| crystal | space group | theory | theoretical band gap [eV] |
|---|---|---|---|
| TiPtSe2Te2 | P3m1 | rVV10+SOC | 0.0 |